Calculated properties

PET-MAD-S 1.6 (machine-learned potential) predicts that TaScMg (I4mm) (remark: without LO-TO splitting) has a highest optical phonon frequency at Γ of 243 cm^-1.
SevenNet-0 (machine-learned potential) gives Ba2GeSe4 (Ama2) a G_VRH of 7.81 GPa, a polycrystalline Young's modulus (Hill) of 21.00 GPa, a Voigt-Reuss-Hill Poisson ratio ν_VRH of 0.343, a longitudinal wave speed c_L in a polycrystal of 2.653 km/s, a shear sound speed (polycrystalline) of 1.296 km/s and a Debye characteristic temperature from elastic data of 134.0 K.
r2SCAN+D4+SOC predicts that Ca₄AsP₁₁ (P1) has a hole effective mass (harmonic mean over directions) of 0.611 mₑ.
r2SCAN predicts that Zn₇S₆Se (R3m) has a ΔH_f of -0.97 eV atom⁻¹.